| compound | system | functional | remark | reaction energy ΔE of the surface conversion [eV] |
|---|---|---|---|---|
| bare m-ZrO2(-111) surface | reaction Zr* + SnCl4(g) → [1 Sn in Zr's place]* + ZrCl4(g) at a top Zr atom (originally bonded to 6 O), 1.33 nm² cell | ωB97M-V//r2SCAN+rVV10 | not checked against measurements | 2.07 |
| adsorbate-free amorphous HfO2 | reaction Hf* + 2 Al(CH3)3(g) → [2 Al in Hf's place, with 2 CH3 adsorbed]* + Hf(CH3)4(g) at a top Hf atom (originally bonded to 5 O), 1.19 nm² cell | HSE06-D3(BJ)//r2SCAN+rVV10 | not checked against measurements; one patch of a glass that a learned potential made; the new atom lies far from the old one's site | -1.28 |
| amorphous SiO2 with 1.4 free OH per nm² | reaction Si* + HfCl4(g) → [1 Hf in Si's place]* + SiCl4(g) at a top Si atom (originally bonded to 4 O), 1.45 nm² cell | ωB97M-V//r2SCAN+rVV10 | not checked against measurements; one patch of a glass that a learned potential made; the site is in a strained three-membered ring; the surface is metastable, as it has a lower form | 0.82 |
| bare β-Ga2O3(010) | reaction Ga* + WF6(g) → [1 W in Ga's place, with 3 F adsorbed]* + GaF3(g) at a top Ga atom (originally bonded to 3 O), 1.37 nm² cell | ωB97M-V//r2SCAN+rVV10 | not checked against measurements; the surface is metastable, as it has a lower form | -3.46 |
| wurtzite-type ZnO(10-10), clean surface | reaction Zn* + TaCl5(g) → [1 Ta in Zn's place, with 3 Cl adsorbed]* + ZnCl2(g) at a top Zn atom (originally bonded to 3 O), 1.34 nm² cell | r2SCAN+rVV10 | not checked against measurements | -4.02 |
| pristine rutile SnO2(110) | reaction Sn* + TiF4(g) → [1 Ti in Sn's place]* + SnF4(g) at a top Sn atom (originally bonded to 5 O), 1.29 nm² cell | r2SCAN+rVV10 | not checked against measurements; sensitive to the slab's thickness | 1.77 |
| bare (0001) face of alpha-phase Al2O3 | reaction Al* + NbCl5(g) → [1 Nb in Al's place, with 2 Cl adsorbed]* + AlCl3(g) at a top Al atom (originally bonded to 3 O), 1.37 nm² cell | r2SCAN+rVV10 | not checked against measurements | -2.10 |
| adsorbate-free NiO(100) | reaction Ni* + NbCl5(g) → [1 Nb in Ni's place, with 3 Cl adsorbed]* + NiCl2(g) at a top Ni atom (originally bonded to 5 O), 1.38 nm² cell | RPBE//r2SCAN+rVV10 | not checked against measurements | -1.56 |
| adsorbate-free Cr2O3(01-12) | reaction Cr* + WF6(g) → [1 W in Cr's place, with 3 F adsorbed]* + CrF3(g) at a top Cr atom (originally bonded to 5 O), 1.32 nm² cell | HSE06-D3(BJ)//r2SCAN+rVV10 | not checked against measurements | -0.07 |
| adsorbate-free Cu2O(111) | reaction Cu* + BF3(g) → [1 B in Cu's place, with 2 F adsorbed]* + CuF(g) at a top Cu atom (originally bonded to 1 O), 1.24 nm² cell | rev-vdW-DF2//r2SCAN+rVV10 | not checked against measurements; a state may be metastable; another spin state is close in energy; its electronic state is in doubt; the new atom lies far from the old one's site | 2.19 |
| bare (111) facet of bixbyite-structured Sc2O3 | reaction Sc* + Al(CH3)3(g) → [1 Al in Sc's place]* + Sc(CH3)3(g) at a top Sc atom (originally bonded to 5 O), 1.67 nm² cell | HSE06-D3(BJ)//r2SCAN+rVV10 | not checked against measurements | 3.17 |
| bare bixbyite In2O3(111) | reaction In* + SiBr4(g) → [1 Si in In's place, with 1 Br adsorbed]* + InBr3(g) at a top In atom (originally bonded to 5 O), 1.78 nm² cell | HSE06-D3(BJ)//r2SCAN+rVV10 | not checked against measurements | -3.05 |